DFT results

## chalcopyrite zinc germanium diarsenide [I-42d, #122]
HSE06 results
theoretical band gap: 1.12 eV
measured: band gap = 1.15 eV (chalcopyrite, 300 K)

## Nb<sub>6</sub>RbS<sub>8</sub> [P-3, #147]
r²SCAN results
energy of formation: -1.36 eV per atom

## Zr<sub>4</sub>HfO(10-1) surface [C2/c, #15]
r2SCAN+rVV10 results
work function: 3.47 eV

## ZrHf<sub>3</sub>N<sub>4</sub> [Pm-3m, #221]
r²SCAN results
volume: 11.7 Å³ per atom